formula  space group  system  functional  remark  midgap formation energy [eV]
BiAgSCl₂  Cmcm  V_S defect, growth conditions most conducive to defect formation  r²SCAN with HSE06 band edges  further charges may be stable  1.41